DFT results

Q: What does r²SCAN+rVV10 give for Rb2Na2CeSe4 in C2/m?
A: The energy separation between the two highest valence bands is 0.00 eV.